At the r²SCAN+rVV10 level, the removal of one surface atom as InCl3(g) on initially bare InP(110), after adsorbing 6.1 HCl per nm² (1.47 nm² cell) (remark: not checked against measurements; a rebuilt layer, which a real surface needn't reach; an upper bound) shows a lowest removal energy found among the sites, with any ligands supplied by the surface of 1.89 eV.
According to rev-vdW-DF2//r²SCAN+rVV10, the removal of one surface atom as Ta(g) on cubic TaN(100) from a bare start, with 1.3 N per nm² substituted, each by 2 O (0.77 nm² cell) (remark: not checked against measurements; a rebuilt layer, which a real surface needn't reach; an upper bound; r2SCAN+rVV10's magnetism here may be an artefact; the starting surface has a lower form) has a lowest removal energy found among the sites, with any ligands supplied by the surface of 12.97 eV.
At the RPBE//r²SCAN+rVV10 level, the removal of one surface atom as Ge(g) on Ge(111) with 1 ML on-top H (one per top Ge) and 21.7 O/nm² adsorbed (1.25 nm² cell) (remark: not checked against measurements; a rebuilt layer, which a real surface needn't reach; an upper bound) shows a lowest removal energy found among the sites, with any ligands supplied by the surface of 4.26 eV.
At the RPBE//r²SCAN+rVV10 level, the removal of one surface atom as W(g) on O-precovered W(110) (θ_O = 0.5 ML, 2×1, threefold hollows) after F adsorption to a coverage of 7.1 nm⁻² (1.13 nm² cell) (remark: not checked against measurements; a rebuilt layer, which a real surface needn't reach; an upper bound) shows a lowest removal energy found among the sites, with any ligands supplied by the surface of 6.83 eV.
At the HSE06//r²SCAN+rVV10 level, the removal of one surface atom as AlF3(g) on initially bare α-Al2O3(1-102) slab carrying 8.2 adsorbed HF per nm² (1.22 nm² cell) (remark: not checked against measurements; an upper bound) shows a lowest removal energy found among the sites, with any ligands supplied by the surface of 4.28 eV.
At the RPBE//r²SCAN+rVV10 level, the removal of one surface atom as H2O(g) on α-quartz SiO2(10-10) with 7.6 vicinal silanols per nm², after adsorbing 0.8 HF per nm² (1.31 nm² cell) (remark: not checked against measurements; an upper bound) shows a lowest removal energy found among the sites, with any ligands supplied by the surface of 0.25 eV.
At the r²SCAN+rVV10 level, the removal of one surface atom as AuF4(g) on initially bare Au(100), after adsorbing 17.8 F per nm² (1.34 nm² cell) (remark: not checked against measurements; a rebuilt layer, which a real surface needn't reach; an upper bound) shows a lowest removal energy found among the sites, with any ligands supplied by the surface of 2.51 eV.
At the RPBE//r²SCAN+rVV10 level, the removal of one surface atom as Rh(g) on O-adsorbed Rh(111) (θ = 12.1 O/nm², initially adsorbate-free surface) (0.75 nm² cell) (remark: not checked against measurements; a rebuilt layer, which a real surface needn't reach; an upper bound; its electronic state is in doubt; r2SCAN+rVV10's magnetism here may be an artefact) shows a lowest removal energy found among the sites, with any ligands supplied by the surface of 5.71 eV.
According to RPBE//r²SCAN+rVV10, the removal of one surface atom as ZnCl2(g) on OH-terminated a-InGaZnO4 with 5.2 HCl/nm² adsorbed (rearranged structure) (1.16 nm² cell) (remark: not checked against measurements; a rebuilt layer, which a real surface needn't reach; an upper bound; one patch of a glass that a learned potential made) has a lowest removal energy found among the sites, with any ligands supplied by the surface of 1.12 eV.
According to rev-vdW-DF2//r²SCAN+rVV10, the removal of one surface atom as CF(g) on initially bare diamond(100), with symmetric dimers (2×1), after adsorbing 4.0 HF per nm² (1.01 nm² cell) (remark: not checked against measurements; an upper bound; its electronic state is in doubt; r2SCAN+rVV10's magnetism here may be an artefact) has a lowest removal energy found among the sites, with any ligands supplied by the surface of 8.70 eV.
At the RPBE//r²SCAN+rVV10 level, the removal of one surface atom as PdF2(g) on F-adsorbed Pd(111) (θ = 11.4 F/nm², initially adsorbate-free surface) (0.79 nm² cell) (remark: not checked against measurements; a rebuilt layer, which a real surface needn't reach; an upper bound; its electronic state is in doubt; r2SCAN+rVV10's magnetism here may be an artefact) shows a lowest removal energy found among the sites, with any ligands supplied by the surface of 1.54 eV.
At the rev-vdW-DF2//r²SCAN+rVV10 level, the removal of one surface atom as H2O(g) on pristine hexagonal-phase La2O3(0001) slab after HBr adsorption at 7.5 per nm² (1.20 nm² cell) (remark: not checked against measurements; a rebuilt layer, which a real surface needn't reach; an upper bound) shows a lowest removal energy found among the sites, with any ligands supplied by the surface of 1.77 eV.
At the RPBE//r²SCAN+rVV10 level, the removal of one surface atom as AsBr3(g) on initially bare GaAs(110), after adsorbing 6.7 HBr per nm² (1.35 nm² cell) (remark: not checked against measurements; a rebuilt layer, which a real surface needn't reach; an upper bound) shows a lowest removal energy found among the sites, with any ligands supplied by the surface of 2.05 eV.
At the RPBE//r²SCAN+rVV10 level, the removal of one surface atom as RuBr4(g) on Br-adsorbed Ru(10-10) (θ = 4.4 Br/nm², initially adsorbate-free surface) (0.92 nm² cell) (remark: not checked against measurements; an upper bound; r2SCAN+rVV10's magnetism here may be an artefact) shows a lowest removal energy found among the sites, with any ligands supplied by the surface of 8.55 eV.
At the RPBE//r²SCAN+rVV10 level, the removal of one surface atom as NbH(g) on NbN(100) surface carrying 10.3 adsorbed hydrogen atoms per nm², with no adsorbates beforehand (0.78 nm² cell) (remark: not checked against measurements; a rebuilt layer, which a real surface needn't reach; an upper bound) shows a lowest removal energy found among the sites, with any ligands supplied by the surface of 6.93 eV.
At the r²SCAN+rVV10 level, the removal of one surface atom as CuCl(g) on Cu2O(111), initially unterminated, after 7.3 O/nm² were exchanged for 2 Cl each (1.24 nm² cell) (remark: not checked against measurements; a rebuilt layer, which a real surface needn't reach; an upper bound) shows a lowest removal energy found among the sites, with any ligands supplied by the surface of 2.60 eV.